## Cu2CdSnS2Se2 in Fmm2
DFT-LDA results
remark: doubtful: it includes the strain energy of another functional's geometry
ΔH<sub>f</sub>: -0.40 eV atom⁻¹

## La<sub>2</sub>ScIn<sub>3</sub>Te<sub>6</sub> in No. 8
TM results
remark: doubtful: it includes the strain energy of another functional's geometry
ΔH<sub>f</sub>: -0.91 eV atom⁻¹

## YW<sub>2</sub>B<sub>6</sub> in No. 191
optB86b-vdW results
ΔH<sub>f</sub>: -0.34 eV atom⁻¹

## MgCdSn<sub>2</sub>Sb<sub>4</sub> in No. 82
rev-vdW-DF2 results
ΔH<sub>f</sub>: -0.06 eV atom⁻¹